{"formula": "LaAuTe", "sg": "P4/nmm, tetragonal", "xc": "r2SCAN+rVV10", "σ_abs/V for a small spherical nanoparticle in water at λ = 400–700 nm [μm²/μm³]": 14, "σ_abs/V for a small spherical nanoparticle in water at λ = 700–1350 nm [μm²/μm³]": 2.2}
{"formula": "Cu5Zn2Ga2", "sg": "C2/m, monoclinic", "xc": "r2SCAN", "σ_abs/V for a small spherical nanoparticle in water at λ = 400–700 nm [μm²/μm³]": 19, "σ_abs/V for a small spherical nanoparticle in water at λ = 700–1350 nm [μm²/μm³]": 2.3}
{"formula": "YPd2Sb", "sg": "Fm-3m, cubic", "xc": "r2SCAN", "σ_abs/V for a small spherical nanoparticle in water at λ = 400–700 nm [μm²/μm³]": 21, "σ_abs/V for a small spherical nanoparticle in water at λ = 700–1350 nm [μm²/μm³]": 4.1}
{"formula": "TaO", "sg": "Pm-3m, cubic", "xc": "r2SCAN", "σ_abs/V for a small spherical nanoparticle in water at λ = 400–700 nm [μm²/μm³]": 17, "σ_abs/V for a small spherical nanoparticle in water at λ = 700–1350 nm [μm²/μm³]": 7.9}